H$_{2}$O$_{2}$ on bare C54-phase TiSi$_{2}$(001), intact molecule, surface coverage 0.64 nm^-2 by r²SCAN+rVV10 (remark: not checked against measurements; the thin slab distorts; the surface is metastable, as it has a lower form; at best metastable, as a reacted form is lower in r2SCAN+rVV10) → adsorption energy (negative if bound) -1.18 eV
non-crystalline Si$_{3}$N$_{4}$ with 4.3 surface NH$_{2}$ and 4.3 surface NH per square nanometer, reaction MoOF4 → MoOF3* + F* at a full inhibitor layer of acetic acid (bound by AcOH + NH2* → C2H3O2* + NH3; 4.3 per nm²), 1.16 nm² periodic slab model by HSE06-D3(BJ)//r²SCAN+rVV10 (remark: not checked against measurements; from a constrained structure, not a true saddle; its edge-sharing tetrahedra may be unusually reactive; one patch of a glass that a learned potential made; the slab has a lower form; the true top may be higher) → ΔE‡ relative to the separated reactants -0.02 eV, activation energy from the adsorbed state 1.20 eV, transition-state destabilization by the inhibitor (positive if raised), inhibited minus uninhibited surface at their respective best sites 0.39 eV